Calculated properties

Task: estimate the PBEsol on HSE06 geometries result for gold on the silicon site (AuSi) in 4H-SiC (4H polytype, charge 0, spin 3/2, on the hexagonal site of Si, about C3v symmetry, nucleus: Si with 4 C at 1.85 to 1.89 Å, 3.11 Å from the atom with the most spin, mean of 6 alike).
Answer: local spin population from Voronoi analysis 0.023 electrons